| Formula | Symmetry | System | Functional | Remark | Result |
|---|---|---|---|---|---|
| V4GaC2 | Cmcm | Cd substitutional on Ga, 1 out of 6 | DFT-HSE06 | - | DOS within ~0.4 eV of EF 0.420 states/eV per atom |
| Nb14WFe | P4/mmm | neutral Fe on the Nb site (site 1 of 5), vs. pure elements, 32 atoms/cell | r2SCAN-L | doubtful: it includes the strain energy of another functional's geometry | E_f 0.41 eV |
| MgZnSiO4 | Pmc21 | neutral Si vacancy, 28-atom cell | r2SCAN+D3(BJ) | - | total magnetic moment per cell 4 μ_B; highest spin magnetic moment among all atomic sites 0.690 μ_B |
| Fe2Ga3 | P-3m1 | (0001) surface, 19.5 Å film | DFT-HSE06 | - | computed energy gap 0.00 eV |
| PtPdSi | P4/nmm | - | DFT-r2SCAN | - | DOS within ~0.4 eV of EF 0.206 states/eV per atom |
| EuIr2Si2 | I4/mmm | (100) surface, 4.1 Å film | DFT-HSE06 | - | DOS within ~0.2 eV of EF 0.435 states/eV per atom; spin polarization P close to the Fermi level 5.18 %; highest spin magnetic moment among all atomic sites 6.939 μ_B |
| GaAlSTeSe | P1 | - | DFT (LDA) | doubtful: it includes the strain energy of another functional's geometry | GaAlSSe2–GaAlSTe2 mixing energy (Cc endmembers as reference) 8.373 meV per atom |
| AgCuIn2Te4 | I-42m | - | DFT-PBEsol | - | ΔHf -0.22 eV per atom |
| IrCo | Pnma | (001) surface plane, 10.3-Å-thick slab | DFT-r2SCAN | - | workfunction 4.90 eV |
| HfWO4 | I41md | (100) surface, 10.2 Å film | DFT-r2SCAN | - | specific surface energy 1.16 J/m2 |
| CaEuFe4Si4 | Cmmm | - | DFT-r2SCAN | doubtful: it relaxed to a cell whose proportions differ from the given one's by over 8% | CaFe2Si2–EuFe2Si2 mixing energy (I4/mmm endmembers as reference) -1.829 meV per atom; νH 0.264; polycrystalline longitudinal sound velocity 5.637 km s⁻¹; polycrystalline transverse sound velocity 3.191 km s⁻¹; elastic-constant Debye temperature TD 420.4 K |
| beta-AgGaO2 | - | Cd substitutional on Ga, 1 out of 8 | DFT-PBEsol | doubtful | total magnetic moment per cell 0.214 μ_B; highest spin magnetic moment among all atomic sites 0.029 μ_B |
| Ta2W3MoN6 | Cm | - | HSE12s | - | DOS within ~0.4 eV of EF 0.390 states/eV per atom |
| Hf2TaSe6 | R-3 | - | rev-vdW-DF2 | - | cell volume per atom 23.6 A^3/atom |
| Cu2MoSe4 | I-42m | freestanding sheet, 3-layer-thick film | optPBE-vdW | - | electron effective mass 0.91 m_0 |
| NaAg3Te4O14 | C2/m | - | DFT-HSE06 | - | computed energy gap 0.70 eV |
| TaNiP | Pnma | - | HISS | - | DOS within ~0.4 eV of EF 0.171 states/eV per atom |
| FrTl2Cl3 | I4/mmm | - | DFT-r2SCAN | - | a 4.770 Å; c-axis lattice parameter 19.94 Å |
| LuBiO4 | P2/c | (010) surface plane, 10.8-Å-thick slab | DFT-PBEsol | doubtful: the cells may differ in a second way, such as a distortion that only some of them made, so their differences needn't come from the stated change | electron affinity 6.28 eV |
| Ni2Ge3O8 | C2/m | (110) surface plane, 9.8-Å-thick slab | rigid-ion Morse (force field) | - | specific surface energy 1.66 J/m2 |
| MgAgCl3 | R-3 | (11-20) surface, 13.0 Å film | DFT (LDA) | - | E_vac − E_VBM 7.16 eV |
| Ag3SeF2 | Immm | - | r2SCAN+SOC | - | cell volume per atom 16.8 A^3/atom |
| SrAg2SnS2Se2 | C2 | - | PET-OMAD-S (machine-learned potential) | - | cell volume per atom 24.4 A^3/atom |
| IrIn2 | Fm-3m | - | PET-MAD-S 1.6 (machine-learned potential) | - | Hill shear modulus 28.83 GPa; isotropic Young's modulus in the Voigt–Reuss–Hill (VRH) scheme 79.91 GPa; C11 160.5 GPa; C12 94.62 GPa; C44 26.39 GPa; νH 0.386 |